Computed values

crystal & functional & binding energy [eV] & memory window [V] & log10 of the retention time in s & log10 of the erase time in s \\
\hline
V_O3 (threefold site) with Sc and Al neighbors in 4 nm of HfO2 over 3.7 nm of SiO2 & VASP (HSE06 single points, Freysoldt) & 2.02 & 2.63 & 6.25 & -3.79 \\